[CHGNet 0.3.0 (machine-learned potential)] trigonal Mg2STe [P3m1]: volume = 28.3 Å³ per atom
[r2SCAN+rVV10] PbAt2 [P63mc], +2.4% uniaxial strain along [11-20]: volume = 44.9 Å³ per atom
[MACE-MPA-0 (machine-learned potential)] rhombohedral CdGa4P4Se [R3m], uniaxial [0001] strain of -1%: volume = 22.3 Å³ per atom
[rev-vdW-DF2] orthorhombic Cu2ZnSnS2Te2 [Fmm2], P = 4 GPa: volume = 23.4 Å³ per atom
[SevenNet-0 (machine-learned potential)] PtPd3Mn4 [I4/mmm], -3.6% uniaxial strain along [100]: volume = 15.1 Å³ per atom
[PET-OMat-S+D3(BJ) (machine-learned potential)] trigonal CdZn2Te3 [P3m1]: volume = 30.3 Å³ per atom
[PET-MAD-S 1.6 (machine-learned potential)] orthorhombic HfTa3Pd2Sb6 [Fmm2]: volume = 20.8 Å³ per atom
[MS2] tetragonal CdY2Ag [P4/mmm]: volume = 24.6 Å³ per atom
[HISS+SOC] monoclinic PtAu3 [C2/m], under biaxial strain of +1.2% in the (001) plane: volume = 16.8 Å³ per atom
[PBEsol] SrCa2Al2As4 [C2/m]: volume = 25.6 Å³ per atom
[HSE03] orthorhombic Sc2TiPd3 [Cmmm]: volume = 17.4 Å³ per atom
[r2SCAN] rhombohedral SrSb2SnO6 [R3], uniaxial [0001] strain of +3% (remark: doubtful): volume = 18.5 Å³ per atom